DFT results

- Hf-Ru compound Hf₃Ru₂ in P4/mmm, No. 123: DFT-r2SCAN Fermi-level DOS including spin-orbit effects 0.48 per eV per atom, SOC-corrected cohesive energy 6.73 eV atom⁻¹